L10 PdNi, 1/1 superlattice
functional: MACE-MPA-0 (machine-learned potential)
Hill shear modulus: 73.61 GPa
VRH Young's modulus: 193.7 GPa
polycrystalline Poisson's ratio ν (Hill average): 0.316
aggregate compressional wave velocity V<sub>P</sub>: 5.138 km s⁻¹
shear sound speed (polycrystalline): 2.667 km s⁻¹
elastic Debye temperature θ<sub>D</sub>: 375.6 K

Li2Al3Ag3 (space group Pmmn), 2 + 2 superlattice
functional: PET-MAD-S 1.6 (machine-learned potential)
Hill shear modulus: 27.60 GPa
VRH Young's modulus: 72.87 GPa
polycrystalline Poisson's ratio ν (Hill average): 0.320
aggregate compressional wave velocity V<sub>P</sub>: 4.382 km s⁻¹
shear sound speed (polycrystalline): 2.254 km s⁻¹
elastic Debye temperature θ<sub>D</sub>: 298.3 K

hexagonal VSiC<sub>2</sub> (space group #186)
functional: PET-MAD-S 1.6 (machine-learned potential)
Hill shear modulus: 91.43 GPa
VRH Young's modulus: 240.7 GPa
C<sub>11</sub>: 366.8 GPa
C<sub>12</sub>: 108.4 GPa
C<sub>13</sub>: 174.0 GPa
C<sub>33</sub>: 317.7 GPa

Ga2AlBN2As2 (space group Pc), 2 + 2 superlattice
functional: SevenNet-l3i5 (machine-learned potential)
Hill shear modulus: 27.03 GPa
VRH Young's modulus: 72.24 GPa

trigonal LuYO<sub>3</sub> (space group #156), 1/1 superlattice
functional: MACE-MPA-0 (machine-learned potential)
Hill shear modulus: 49.02 GPa
VRH Young's modulus: 133.1 GPa
maximum phonon frequency at Γ (simulation cell): 493.3 cm⁻¹
polycrystalline Poisson's ratio ν (Hill average): 0.357
aggregate compressional wave velocity V<sub>P</sub>: 5.316 km s⁻¹
shear sound speed (polycrystalline): 2.506 km s⁻¹

Cd2ZnHgS2Se2 (space group Pm), 1 + 1 superlattice
functional: PET-OMat-S (machine-learned potential)
Hill shear modulus: 18.03 GPa
VRH Young's modulus: 48.14 GPa
polycrystalline Poisson's ratio ν (Hill average): 0.335
aggregate compressional wave velocity V<sub>P</sub>: 3.616 km s⁻¹
shear sound speed (polycrystalline): 1.800 km s⁻¹
elastic Debye temperature θ<sub>D</sub>: 201.4 K

tetragonal GaInAlSb<sub>3</sub> (space group #115), 1/1 superlattice
functional: MACE-MPA-0 (machine-learned potential)
Hill shear modulus: 22.30 GPa
VRH Young's modulus: 57.79 GPa
polycrystalline Poisson's ratio ν (Hill average): 0.296
empirically estimated Vickers hardness: 3.368 GPa
aggregate compressional wave velocity V<sub>P</sub>: 3.914 km s⁻¹
shear sound speed (polycrystalline): 2.108 km s⁻¹

hexagonal NbTaCN (space group #187), 2/2 superlattice
functional: PET-MAD-S 1.6 (machine-learned potential)
Hill shear modulus: 136.8 GPa
VRH Young's modulus: 348.5 GPa
C<sub>11</sub>: 470.8 GPa
C<sub>12</sub>: 130.4 GPa
C<sub>13</sub>: 124.0 GPa
C<sub>33</sub>: 623.3 GPa